compound & space group & system & theory & remark & result \\
\hline
Ta2Si & I4/mcm & free-standing 1.6 nm thick (110) film, 15 atomic layers, both faces Ta-terminated and cut 0.75 Å above the next Si layer & PBEsol on rescaled r2SCAN geometries & this method missed its lab check on elements' work functions & workfunction ϕ 4.07 eV \\
osmium monosilicide & Pm3̄m & freestanding 2.91-nm-thick (110)-oriented thin film, number of atomic layers N = 14 & PBEsol on rescaled r2SCAN geometries & this method missed its lab check on elements' work functions & workfunction ϕ 5.14 eV \\
tantalum nitride & Fm3̄m & freestanding 0.38-nm-thick (111)-oriented thin film, 3-layer slab, Ta-terminated on both sides & RPBE on rescaled r2SCAN geometries & this method missed its lab check on elements' work functions & workfunction ϕ 4.66 eV \\
purple plague & Fm3̄m & freestanding [110]-oriented nanowire, 1.16 nm in diameter,, Al₁₆Au₉ per period, 25 atoms in total & RPBE on rescaled r2SCAN geometries & this method missed its lab check on elements' work functions & workfunction ϕ 4.15 eV \\
titanium disilicide & Fddd & freestanding [001]-oriented nanowire, 0.43 nm in diameter,, a < b < c setting, 9 atoms per wire unit cell, composition Ti₃Si₆ & DFT (r2SCAN) & this method missed its lab check on elements' work functions; partly reconstructed from the ideal cut; magnetic here, unlike the bulk, perhaps spuriously; counted from a Fermi level inside its gap & workfunction ϕ 4.23 eV \\
hafnium nitride & Fm3̄m & freestanding [111]-oriented nanowire, 0.43 nm in diameter,, Hf₅N₅ per period, 10 atoms in total & DFT (r2SCAN) & this method missed its lab check on elements' work functions; magnetic here, unlike the bulk, perhaps spuriously; not relaxed again in its lowest spin state; counted from a Fermi level inside its gap & workfunction ϕ 3.02 eV \\
Al3 Ir1 & P6₃/mmc & freestanding [101̄0]-oriented nanowire, 0.56 nm in diameter,, Al₉Ir₃ per period, 12 atoms in total & DFT (r2SCAN) & this method missed its lab check on elements' work functions; partly reconstructed from the ideal cut; counted from a Fermi level inside its gap & workfunction ϕ 4.21 eV \\
Rh(111) + 8.0 F/nm² (adsorbed on the bare surface) & - & 0.75 nm² surface cell & r2SCAN+rVV10 & r2SCAN+rVV10's magnetism here may be an artefact; this method missed its lab check on level shifts & electronic work function 7.23 eV; work function change relative to the unmodified surface 1.99 eV \\
tantalum arsenide & I4₁md & freestanding 1.17-nm-thick (001)-oriented thin film, 8 atomic layers thick, inequivalent surfaces, Ta-terminated top covered by an ordered nitrogen overlayer at 8.4 atoms nm⁻² & DFT (r2SCAN) & this method missed its lab check on elements' work functions & work function Φ averaged over both faces 6.08 eV \\
Au(111) + 6.9 Cl/nm² (adsorbed on the bare surface) & - & 0.87 nm² surface cell & r2SCAN+rVV10 & a rebuilt layer, which a real surface needn't reach; this method missed its lab check on level shifts & electronic work function 6.18 eV; work function change relative to the unmodified surface 0.91 eV \\
F/NiSi(010) (coverage 21.3 atoms nm⁻², clean starting surface, Pnma cell with b shortest) & - & 1.13 nm² surface cell & r2SCAN+rVV10 & a rebuilt layer, which a real surface needn't reach; the starting surface has a lower form & electronic work function 5.68 eV; work function change relative to the unmodified surface 0.90 eV \\
SiF* on Ir(100) & - & surface cell area 1.19 nm² & rev-vdW-DF2 & at best metastable in rev-vdW-DF2; a forced packing, past saturation & eΦ at an adsorbate coverage of 14.3 per nm² 5.90 eV; q_Bader per adsorbate (average, 14.3 nm⁻²) 1.16 e \\
ditantalum nitride & P3̄m1 & freestanding 1.47-nm-thick (0001)-oriented thin film, 9 atomic planes, both surfaces ending in Ta 1.26 Å above the adjacent N plane as cut & RPBE on rescaled r2SCAN geometries & this method missed its lab check on elements' work functions & workfunction ϕ 4.69 eV \\
bare NiAl(110) following nitrogen adsorption, 8.7 × 10¹⁴ cm⁻² N added & - & 0.92 nm² surface cell & rev-vdW-DF2//r2SCAN+rVV10 & a rebuilt layer, which a real surface needn't reach; r2SCAN+rVV10 missed its lab check on level shifts & electronic work function 4.18 eV; work function change relative to the unmodified surface -0.71 eV \\
Nb(110) + 3.3 I/nm² (adsorbed on the bare surface) & - & 0.92 nm² surface cell & RPBE//r2SCAN+rVV10 & r2SCAN+rVV10 missed its lab check on level shifts & electronic work function 3.81 eV; work function change relative to the unmodified surface -0.57 eV \\
cobalt monosilicide & P2₁3 & freestanding 0.76-nm-thick (111)-oriented thin film, 12 atomic layers, inequivalent faces, top face Co-terminated and cut 0.71 Å above the next Si layer, with an ordered F overlayer of 3 atoms/nm² on the top face & PBEsol on rescaled r2SCAN geometries & this method missed its lab check on elements' work functions & work function Φ averaged over both faces 5.27 eV \\